DFT results

Bi2SiZr6 (space group P-62m, no. 189); DFT-r2SCAN; absorption of a small sphere in water (400 to 700 nm) 15 μm²/μm³; absorption of a small sphere in water (700 to 1350 nm) 3.6 μm²/μm³
Cu4MgScZn2 (space group P4/mmm, no. 123); DFT-r2SCAN; absorption of a small sphere in water (400 to 700 nm) 23 μm²/μm³; absorption of a small sphere in water (700 to 1350 nm) 3.7 μm²/μm³
Y2Au4CdIn (space group P4/mmm); DFT-r2SCAN; absorption of a small sphere in water (400 to 700 nm) 31 μm²/μm³; absorption of a small sphere in water (700 to 1350 nm) 3.1 μm²/μm³
La5Se4Zn (space group I4/m, no. 87); r2SCAN+rVV10; absorption of a small sphere in water (400 to 700 nm) 27 μm²/μm³; absorption of a small sphere in water (700 to 1350 nm) 11 μm²/μm³
Cu5Zn4 (space group I4/mmm, no. 139); DFT-r2SCAN; absorption of a small sphere in water (400 to 700 nm) 21 μm²/μm³; absorption of a small sphere in water (700 to 1350 nm) 0.54 μm²/μm³
LaZrAs2 (space group R-3m); DFT-r2SCAN; absorption of a small sphere in water (400 to 700 nm) 12 μm²/μm³; absorption of a small sphere in water (700 to 1350 nm) 11 μm²/μm³
Ru2TiAl (space group P4/mmm); DFT-r2SCAN; absorption of a small sphere in water (400 to 700 nm) 7.2 μm²/μm³; absorption of a small sphere in water (700 to 1350 nm) 7.4 μm²/μm³
AuPtSn4 (space group P4/mmm, no. 123); DFT-r2SCAN; absorption of a small sphere in water (400 to 700 nm) 16 μm²/μm³; absorption of a small sphere in water (700 to 1350 nm) 3.9 μm²/μm³
AuInTi4 (space group Cmmm, no. 65); DFT-r2SCAN; absorption of a small sphere in water (400 to 700 nm) 14 μm²/μm³; absorption of a small sphere in water (700 to 1350 nm) 4.1 μm²/μm³
BaRuInP (space group P4/nmm); r2SCAN+rVV10; absorption of a small sphere in water (400 to 700 nm) 26 μm²/μm³; absorption of a small sphere in water (700 to 1350 nm) 6.7 μm²/μm³
Ag2BiZn (space group P4/mmm, no. 123); DFT-r2SCAN; absorption of a small sphere in water (400 to 700 nm) 10 μm²/μm³; absorption of a small sphere in water (700 to 1350 nm) 2.4 μm²/μm³
CsC8 (space group P6222); DFT-r2SCAN; absorption of a small sphere in water (400 to 700 nm) 27 μm²/μm³; absorption of a small sphere in water (700 to 1350 nm) 14 μm²/μm³
Mg2Zn17 (space group R-3m, no. 166); DFT-r2SCAN; absorption of a small sphere in water (400 to 700 nm) 6.3 μm²/μm³; absorption of a small sphere in water (700 to 1350 nm) 2.1 μm²/μm³
Mg6PdZn5 (space group P2/m, no. 10); DFT-r2SCAN; absorption of a small sphere in water (400 to 700 nm) 8.4 μm²/μm³; absorption of a small sphere in water (700 to 1350 nm) 1.6 μm²/μm³
BiLa6P2Se3 (space group C2/m, no. 12); r2SCAN+rVV10; absorption of a small sphere in water (400 to 700 nm) 9.8 μm²/μm³; absorption of a small sphere in water (700 to 1350 nm) 19 μm²/μm³
Ag5Au4Zn4 (space group I4/m, no. 87); DFT-r2SCAN; absorption of a small sphere in water (400 to 700 nm) 23 μm²/μm³; absorption of a small sphere in water (700 to 1350 nm) 1.3 μm²/μm³
Al3AuMg3Si2 (space group P-62m, no. 189); DFT-r2SCAN; absorption of a small sphere in water (400 to 700 nm) 7.5 μm²/μm³; absorption of a small sphere in water (700 to 1350 nm) 2.1 μm²/μm³
In5Pd6Ti (space group Cmmm, no. 65); DFT-r2SCAN; absorption of a small sphere in water (400 to 700 nm) 20 μm²/μm³; absorption of a small sphere in water (700 to 1350 nm) 4.4 μm²/μm³
Pd3Zn (space group I4/mmm, no. 139); DFT-r2SCAN; absorption of a small sphere in water (400 to 700 nm) 17 μm²/μm³; absorption of a small sphere in water (700 to 1350 nm) 3.5 μm²/μm³
NiPdZn2 (space group Fm-3m, no. 225); DFT-r2SCAN; absorption of a small sphere in water (400 to 700 nm) 22 μm²/μm³; absorption of a small sphere in water (700 to 1350 nm) 6.1 μm²/μm³
Al3Cu2HfNiTi2 (space group Amm2, no. 38); DFT-r2SCAN; absorption of a small sphere in water (400 to 700 nm) 15 μm²/μm³; absorption of a small sphere in water (700 to 1350 nm) 4.8 μm²/μm³
GeSbZr (space group P4/nmm, no. 129); DFT-r2SCAN; absorption of a small sphere in water (400 to 700 nm) 9.2 μm²/μm³; absorption of a small sphere in water (700 to 1350 nm) 5.4 μm²/μm³
As4BaCu6 (space group I4/mmm, no. 139); DFT-r2SCAN; absorption of a small sphere in water (400 to 700 nm) 28 μm²/μm³; absorption of a small sphere in water (700 to 1350 nm) 6.0 μm²/μm³
Cu3Pd2Zn3 (space group Pmmm, no. 47); DFT-r2SCAN; absorption of a small sphere in water (400 to 700 nm) 26 μm²/μm³; absorption of a small sphere in water (700 to 1350 nm) 3.4 μm²/μm³